Formula & System & Functional & Remark & Result \\
\hline
amorphous In-Ga-Zn oxide (In:Ga:Zn = 2:3:1) & O atom (bonded to 2 In and 1 Ga; 3.77 Å from the defect) at an O vacancy (charge +2; the missing O was bonded to 2 In, 1 Ga and 1 Zn; nearest metals Ga at 1.7 Å, Zn at 2.1 Å, In at 2.4 Å, In at 2.5 Å and In at 3.5 Å) & LAK on r2SCAN geometries & such values missed their lab check; a learned potential made the glass; includes a lasting rearrangement of the glass & ¹⁷O quadrupolar coupling constant C_Q 4.86 MHz \\
diamond cubic elemental silicon & interstitial zinc atom, charge +1, spin 1/2, about Td symmetry, nucleus: Si with 4 Si at 2.35 to 2.36 Å, 4.54 Å from the atom with the most spin, mean of 12 alike & HSE06 & probably depends on the cell's size; the isotropic part lacks core polarization & isotropic ²⁹Si hyperfine parameter A_iso -3.06 MHz; silicon-29 dipolar hyperfine coupling constant (A∥ − A_iso)/2 -0.94 MHz \\
c-[CCH2CH2CH(O)CHCH2CH2CH]* + O* → c-[CCH(O)CH2CH2CCHCH2CH2]* + OH* on Rh(111) & - & rev-vdW-DF2 & not checked against measurements & energy change of the surface reaction, each species adsorbed on its own -0.12 eV \\
aqueous [Cu(HO2)2(H2O)3] & square pyramidal, doublet, ligand bound by 2 O, protonated at O ×2; ligand, in any protonation state: peroxide & ωB97M-V/SMD//B3LYP-D4 with no outer waters & - & HOMO level -8.965 eV; E_LUMO (possibly a diffuse state) -0.037 eV; implicit-solvent free energy of solvation -187.6 kJ/mol; dipole moment μ 14.61 D \\
melt-quenched amorphous InGaZnO4 (quench rate 3 K/ps) & O atom (bonded to 2 In and 1 Ga; 3.09 Å from the defect) at an O vacancy holding one H (charge +1; as H on metal; the missing O was bonded to 3 Ga; nearest metals Ga at 1.6 Å, Ga at 2.1 Å, Ga at 2.7 Å, Ga at 2.8 Å and In at 3.3 Å) & LAK on r2SCAN geometries & such values missed their lab check; a learned potential made the glass; includes a lasting rearrangement of the glass & ¹⁷O quadrupolar coupling constant C_Q -5.35 MHz \\
gaseous PH(iPr) & name: hydrido(isopropyl)phosphorus & CCSD(T)//ωB97X-D3(BJ) & not checked against measurements & VIE 8.61 eV; adiabatic ionization energy (rearranged cation) 7.82 eV; vertical first electron affinity 0.97 eV; adiabatic electron affinity (EA_a) 1.06 eV; vertical photodetachment energy of the anion 1.06 eV \\
amorphous Y2Si2O7 & reaction Si-O + H2O → Si-OH + H-O of one molecule with one Si-O bond, at one 1.7 Å bond picked for a low product, with the attacked Si bonded to 4 O, and the leaving O to 2 Si and 1 Y at angles of 128° and 139° to the bond & transition-state theory on r2SCAN+rVV10 & not checked against measurements; a learned potential made the glass; other bonds change too; the highest of 3 saddles; the H passes by way of another atom; includes the molecule's move from another atom, where it may react more easily; rough, as the saddle's unstable mode wasn't resolved; no tunnelling or back reaction & decadic logarithm of the kinetic prefactor in s⁻¹ with the zero-point vibrational term at 25 °C 13.1; decadic logarithm of the kinetic prefactor in s⁻¹ with the zero-point vibrational term at 400 °C 12.6; decadic logarithm of the kinetic prefactor in s⁻¹ with the zero-point vibrational term at 900 °C 12.5 \\
Mo(110), with half a layer of O in threefold hollows (2×1) & C atom (bonded to 4 C) of intact adsorbed tBuCOOH, coverage 0.89 per nm² & r2SCAN on r2SCAN+rVV10 geometries & the hole is probably overscreened in this small cell & atoms-in-molecules (AIM) charge on C with the core vacancy present and its charge counted -0.98 e; core-hole-induced increase in the adsorbate's Bader electron count (overestimates CT) 0.41 \\